Simulation summary

Formula & Space group & Theory & Result \\
\hline
MgCrP$_4$O$_{12}$ & C2/c & r²SCAN+U & C44 66.2 GPa; C55 40.1 GPa; C66 37.8 GPa; C15 6.3 GPa; C25 -6.8 GPa; C35 -8.8 GPa \\
NiAs-type TiAs & P63/mmc & r2SCAN & C11 184 GPa; C12 68.0 GPa; C13 106 GPa; C33 217 GPa; C44 118 GPa \\
SbS$_2$ & C2/m & r²SCAN+rVV10 & C44 9.9 GPa; C55 13.5 GPa; C66 28.7 GPa; C15 4.9 GPa; C25 -0.4 GPa; C35 -1.5 GPa \\
Ba$_2$InAl$_4$Ge$_3$ & P-4m2 & r2SCAN & C11 71.2 GPa; C12 53.6 GPa; C13 34.5 GPa; C33 92.2 GPa; C44 32.8 GPa; C66 25.7 GPa \\
Ti$_2$Pd$_9$Sn & P4/mmm & r2SCAN & C11 269 GPa; C12 147 GPa; C13 144 GPa; C33 263 GPa; C44 97.5 GPa; C66 106 GPa \\
Au$_7$Al$_2$Sn$_2$ & P-1 & r2SCAN & C44 14.4 GPa; C55 18.3 GPa; C66 27.2 GPa; C14 10.2 GPa; C15 13.3 GPa; C16 8.4 GPa \\
LaCu$_2$Ga & R-3m & r2SCAN & C11 148 GPa; C12 57.8 GPa; C13 53.7 GPa; C33 105 GPa; C44 15.1 GPa; C14 -3.1 GPa \\
Mn$_5$FeCo$_6$ & Cmmm & r2SCAN & C11 379 GPa; C12 97.3 GPa; C13 147 GPa; C22 377 GPa; C23 148 GPa; C33 327 GPa \\
Zr$_5$TaZn$_4$ & P4/mmm & r2SCAN & C11 131 GPa; C12 122 GPa; C13 101 GPa; C33 138 GPa; C44 76.8 GPa; C66 65.4 GPa \\
K$_2$PS$_5$ & P-1 & r²SCAN+rVV10 & C44 14.4 GPa; C55 11.9 GPa; C66 6.8 GPa; C14 0.3 GPa; C15 3.0 GPa; C16 2.0 GPa \\
L10 NiCu & - & r2SCAN & C11 300 GPa; C12 110 GPa; C13 170 GPa; C33 242 GPa; C44 116 GPa; C66 38.0 GPa \\
Er$_2$CuGe$_4$O$_{12}$ & P-1 & r2SCAN & C45 -11.8 GPa; C46 4.0 GPa; C56 -1.1 GPa \\
SmTaO$_4$ & P2/c & r2SCAN & C11 304 GPa; C12 105 GPa; C13 132 GPa; C22 213 GPa; C23 101 GPa; C33 311 GPa \\
Mn$_3$TiSe$_6$ & R3 & r2SCAN & C15 1.7 GPa \\
Ti$_2$Zn$_5$Al & Pbam & r2SCAN & C11 221 GPa; C12 40.8 GPa; C13 82.5 GPa; C22 219 GPa; C23 83.7 GPa; C33 179 GPa \\
C$_{10}$H$_{18}$O$_4$ & P-1 & r²SCAN+rVV10 & C44 9.2 GPa; C55 5.6 GPa; C66 10.7 GPa; C14 0.4 GPa; C15 0.3 GPa; C16 -1.0 GPa \\
Ca2InSn3 & Cmmm & r2SCAN & C44 23.2 GPa; C55 26.3 GPa; C66 26.9 GPa \\
Fe$_3$Ni$_5$ & Cmmm & r2SCAN & C11 296 GPa; C12 155 GPa; C13 165 GPa; C22 270 GPa; C23 173 GPa; C33 263 GPa \\
Ti$_2$Ge & I4/mcm & r2SCAN & C11 247 GPa; C12 87.8 GPa; C13 75.3 GPa; C33 281 GPa; C44 120 GPa; C66 87.0 GPa \\
CaSn$_2$P$_2$ & R-3m & r²SCAN+rVV10 & C11 119 GPa; C12 38.0 GPa; C13 30.0 GPa; C33 67.2 GPa; C44 51.1 GPa; C14 -21.6 GPa \\
Ba$_2$AgZn$_2$ & Amm2 & r2SCAN & C44 15.4 GPa; C55 13.6 GPa; C66 18.5 GPa \\
BiRuSe & P2$_1$/c & r2SCAN & C44 68.3 GPa; C55 66.2 GPa; C66 85.6 GPa; C15 10.1 GPa; C25 -17.2 GPa; C35 -8.6 GPa \\
ZrSeS & Pmn21 & r²SCAN+rVV10 & C44 5.3 GPa; C55 7.3 GPa; C66 49.1 GPa \\
MgPd$_3$Ga$_2$ & P4/mmm & r2SCAN & C11 158 GPa; C12 128 GPa; C13 111 GPa; C33 150 GPa; C44 62.3 GPa; C66 63.7 GPa \\
Ca3Au4Zn2 & C2/m & r2SCAN & C46 -1.0 GPa \\
LaCo4P12 & Im-3 & r2SCAN & C11 289 GPa; C12 85.8 GPa; C44 112 GPa \\
Mn2IrSi & I-4m2 & r2SCAN & C11 250 GPa; C12 108 GPa; C13 142 GPa; C33 201 GPa; C44 95.1 GPa; C66 87.9 GPa \\
MnTi$_2$Se$_6$ & C2/m & r²SCAN+rVV10 & C11 35.5 GPa; C12 20.4 GPa; C13 24.4 GPa; C22 112 GPa; C23 21.3 GPa; C33 87.7 GPa \\
Ba$_5$Cd$_2$Sb$_5$F & Cmcm & r²SCAN+rVV10 & C44 23.5 GPa; C55 35.9 GPa; C66 24.7 GPa \\
CaTaF$_7$ & P2$_1$/m & r2SCAN & C44 43.6 GPa; C55 39.5 GPa; C66 13.1 GPa; C15 -9.5 GPa; C25 3.5 GPa; C35 22.3 GPa \\
Y$_5$Pt$_2$ & C2/c & r2SCAN & C44 32.4 GPa; C55 25.8 GPa; C66 8.1 GPa; C15 1.7 GPa; C25 -1.5 GPa; C35 -0.4 GPa \\
Ba$_2$MgSb$_2$ & Ibam & r²SCAN+rVV10 & C44 13.3 GPa; C55 19.4 GPa; C66 14.9 GPa \\